Calculated properties

transition state for the gas-phase protolysis reaction TiI4 + N2H4 → Ti(NH2NH)I3 + HI, singlet path, step 2 of 2 | ωB97X-D3(BJ) | d(H–I) for the bond formed by the reaction: 1.79 angstrom | H–I Mayer BO (bond made in the reaction): 0.72
Ga2O3 in C2/m, #12, β-gallia-type structure, axes b < c < a, β = 104°, in shear on (100) along [010], other stresses relaxed | RPBE | true shear stress τ at γ = 1.4%: 1.26 GPa | true shear stress τ at γ = 3.5%: 3.13 GPa | true shear stress τ at γ = 5.2%: 4.65 GPa | true shear stress τ at γ = 6.1%: 5.38 GPa | true shear stress τ at γ = 7%: 6.11 GPa | true shear stress τ at γ = 8.8%: 7.48 GPa
α-cristobalite SiO2(101) with 4.9 single silanols per nm², O atom (in Cl3HHfLaO2; bonded to Hf and La) of the adsorbed product of the step La-O-H* + HfCl4 → La-O-HfCl3* + HCl (earlier: LaCp3 binds at O-H and loses Cp as CpH, then H2O replaces the grafted group's Cp with OH, releasing CpH (twice)), coverage 0.61 per nm² | HSE06 ΔSCF on r2SCAN+rVV10 geometries (remark: its lab check passed, but had no case like this; the product may have lower forms) | O 1s binding energy (referenced to the vacuum level of the adsorbate-free surface, calibrated to one measured line): 535.37 eV | O 1s BE shift from the substrate signal: -2.59 eV
Cu2O(100) with 5.6 bridging OH per nm² (a model of copper's native oxide), reaction O-H* + HfCpCl3 → O-HfCl3* + CpH (HfCpCl3 = trichloro(cyclopentadienyl)hafnium), 1.43 nm² cell | optB88-vdW//r2SCAN+rVV10 (remark: not checked against measurements) | E(adsorbed products) − E(separated reactants): -1.03 eV | ΔE_rxn (separated reactants → separated products): -0.79 eV | ΔE_des (gaseous product): 0.24 eV
low-density a-InGaZnO4 (ρ = 5.53 g/cm³), O atom (bonded to 3 In and 1 Zn; 3.05 Å from the defect) at interstitial H (charge +1; as a hydroxyl; nearest metals In at 2.6 Å, In at 2.7 Å, Zn at 2.8 Å, Zn at 3.0 Å and In at 3.1 Å) | LAK on r2SCAN geometries (remark: such values missed their lab check; a learned potential made the glass) | ¹⁷O quadrupolar coupling constant C_Q: -1.82 MHz
gas-phase reaction SnH3(SiH3) → SnH2(SiH3) + H | a collision-limit estimate on PBE0-D3(BJ) (remark: not checked against measurements) | upper bound on log10(k∞/s⁻¹) at 200 °C: -15.7 | upper bound on log10(k∞/s⁻¹) at 300 °C: -10.0 | upper bound on log10(k∞/s⁻¹) at 400 °C: -5.9
perovskite CaTiO3 with 1 Ga for Ti and 1 F for O in 8 formula units, lowest arrangement found, stress-free, space group P1, pseudocubic axes a ≤ b ≤ c | PBEsol (remark: the same calculation in PBEsol on the r2SCAN+rVV10 structure missed its lab check) | optical dielectric constant along the a axis: 5.80 | relative permittivity at optical frequencies for E ∥ b: 5.83 | cc component of the high-frequency dielectric tensor ε_∞: 5.61
LiMg2Tl in Fm-3m, #225, r2SCAN structure | PBEsol + Boltzmann transport with a constant mean free path (remark: the same calculation in r2SCAN missed its lab check; the lattice has imaginary phonons at 295 K in one or more functionals) | weak-field ordinary Hall coefficient at 295 K: -0.499 ×10⁻¹⁰ m³/C
silicon-rich hydrogenated amorphous silicon nitride (SiN:H) with 13% H (modelled as Si52N56H16), reaction Si-N + NH3 → Si-NH2 + H-N of one molecule with one Si-N bond, at one 1.71 Å bond picked as typical, with the attacked Si bonded to 1 H and 3 N, and the leaving N to 3 Si at angles of 115° and 118° to the bond | r2SCAN+rVV10 (remark: the glass is a bond-switching model; other bonds change too; includes a lasting rearrangement of the glass) | zero-point contribution to the precursor-state energy (referenced to the gas-phase molecule and pristine glass): 0.17 eV
zinc-blende GaP, Tc on Ga's site, net spin 0 μB at charge 0 and 1 μB at charge -1 | HISS (remark: this method missed its lab check) | ε(0/−) − E_v: 1.89 eV | E_c − ε(0/−): 0.65 eV
*SiICH3 → *SiCH3 + *I on t-MoSi2(112) (tetragonal phase, Si-terminated) | RPBE//rev-vdW-DF2 (remark: the saddle is mainly another motion than the bond's breaking) | activation barrier relative to the adsorbed reactant: 0.13 eV
CH3C(CH2)OH adsorbed on Rh(111) | detailed balance with unit sticking on optB88-vdW//rev-vdW-DF2 (remark: the same calculation in rev-vdW-DF2 missed its lab check on binding energies) | common logarithm of the desorption rate coefficient k_des in s⁻¹ at 200 °C: 4.1 | common logarithm of the desorption rate coefficient k_des in s⁻¹ at 300 °C: 6.5 | common logarithm of the desorption rate coefficient k_des in s⁻¹ at 400 °C: 8.1
the reaction CH2C(O)CHNCH* + O* → CH2C(O)CHNC* + OH* on Cu(111) | harmonic transition-state theory on RPBE//rev-vdW-DF2 | log10 of the forward rate constant in s⁻¹ at 200 °C, per site at unit coverages: 11.0 | log10 of the forward rate constant in s⁻¹ at 300 °C, per site at unit coverages: 11.4 | log10 of the forward rate constant in s⁻¹ at 400 °C, per site at unit coverages: 11.6 | log10 of the reverse rate constant in s⁻¹ at 300 °C, per site at unit coverages: 7.8
Σ15 (5-12)[11-2] symmetric tilt grain boundary in fluorite NiSi2 | r2SCAN + Landauer transport (remark: this method missed its lab check on pure metals' clean boundaries) | areal resistance: 3.58 fΩ m² | 1 − T̄ (T̄ = mean electron transmission probability): 65.7 % | Landauer conductance per unit area: 0.1838 ×10¹⁵ S/m²
Ru(CH2CHCHCH2)(CO)3/O3 thermal ALD process for Ru on Ru(0001), doses: 10 Pa for 2 s then 100 Pa for 10 s, with 5 s purges | a mean-field microkinetic model on RPBE//rev-vdW-DF2 (worse than guessing on published processes) (remark: this model missed its lab check; the precursor already loosens a ligand as it lands; the model has no sink for the precursor's carbon, so any that stays limits growth; no growth of Ru, with solid C favoured; that may be false, as this functional puts deposition too far uphill) | net growth per cycle of ruthenium at a deposition temperature of 100 °C: 0.00 atoms/nm²
a 2-atom Co cluster on bare InP(110), lowest form found, including any reaction with the surface | HSE06+D3(BJ)//r2SCAN+rVV10 (remark: the same calculation in r2SCAN+rVV10 missed its lab check; an atom lies within the surface; it reacts with the surface, and a lower structure may well be missing; the program warned about an electronic state) | E_b/n relative to isolated adatoms (positive = attractive): 0.55 eV | E_b = (E_slab + n E_atom − E_cluster/slab)/n: 2.65 eV
wurtzite AlN with 12.5% In and 12.5% Gd on the cation sublattice, stress-free, one quasi-random Al36In6Gd6N48 cell | r2SCAN+rVV10 | effective coordination number of nitrogen: 3.6 | average bond length l_av of N: 1.937 angstrom
amorphous InGaO_x (In/Ga = 2/1), O atom (bonded to 3 In and 1 Ga; 3.88 Å from the defect) at an O vacancy holding two H (charge 0; as two H on metals; the missing O was bonded to 4 In; nearest metals In at 2.1 Å, In at 2.2 Å, In at 2.6 Å, In at 2.6 Å and In at 3.5 Å) | HSE06 on r2SCAN geometries (remark: such values missed their lab check; a learned potential made the glass) | ¹⁷O quadrupolar coupling constant C_Q: -1.74 MHz
Si0.5Ge0.5(100)-(2×1) surface, each dimer atom capped by one H, etch step (*Si)SiF3 + HF(g) → *SiH + SiF4(g) (HF breaking the last Si-Si back bond; once the site has reacted with 2 HF), at a site where one Si atom starts bonded to F at 1.58, F at 1.59, F at 1.59, Si at 2.33 Å, 1.22 nm² cell | transition-state theory on HSE06-D3(BJ)//r2SCAN+rVV10 (remark: r2SCAN+rVV10 missed its lab check on barriers; one random arrangement of the alloy) | base-10 logarithm of the forward rate per unoccupied site in s⁻¹, from the gas at 1 Torr, 25 °C: -20.2 | base-10 logarithm of the forward rate per unoccupied site in s⁻¹, from the gas at 1 Torr, 250 °C: -10.5 | base-10 logarithm of the forward rate per unoccupied site in s⁻¹, from the gas at 1 Torr, 600 °C: -5.2 | lg(k/s⁻¹) at 25 °C, reactant already adsorbed: -14.4 | lg(k/s⁻¹) at 250 °C, reactant already adsorbed: -3.2
amorphous form of Zr41Si11N48, without spin, neighbours within 0.45 Å of the summed covalent radii | r2SCAN (remark: a learned potential made the glass) | mean number of Si neighbours of N: 0.26 | mean number of Zr neighbours of N: 4.01 | mean number of N neighbours of Si: 1.17 | average number of Si neighbors around Si: 0.72 | mean number of Zr neighbours of Si: 5.31 | mean number of N neighbours of Zr: 4.71
monoclinic (P21/c) Hf0.5Zr0.5O2 with Gd on 3.12% of the cation sites, Sc on 3.12% of the cation sites and compensating vacancies on 1.56% of the O sites, stress-free, one quasi-random Hf15Zr15GdScO63 cell | PBEsol (remark: not checked against measurements) | smallest pseudocubic lattice constant: 5.128 angstrom | b_pc (a_pc ≤ b_pc ≤ c_pc): 5.204 angstrom | longest pseudocubic lattice parameter: 5.283 angstrom
VSi2 in P6222, #180, interstitial O (O_i) | RPBE (remark: not checked against measurements) | formation energy relative to the most stable O site in the extreme V-rich limit, where a native defect has zero formation energy: 0.54 eV | formation energy relative to the most stable O site in the extreme Si-rich limit, where a native defect has zero formation energy: 1.73 eV | formation energy relative to the most stable O site, at the midpoint of the chemical potential range: 0.11 eV
MoP in P-6m2, #187, free-standing (0001) nanofilm (thickness 0.8 nm), 5 atomic layers, both faces Mo-terminated, with 5.5 N atoms/nm² adsorbed in an ordered layer on the top face, 300 K, current along [1-100] | r2SCAN (remark: not checked against measurements; for the clean film: magnetic here, unlike the bulk, perhaps spuriously; for the clean film: functionals differ widely on its moments) | ballistic conductance normalised by that of the bare film for the same transport direction: 0.567
gas-phase DEA channel SiH3(NH2) + e⁻ → SiH3 + NH2⁻ | B2GP-PLYP-D3(BJ)//ωB97X-D3(BJ) (remark: not checked against measurements) | thermochemical threshold at 0 K: 3.66 eV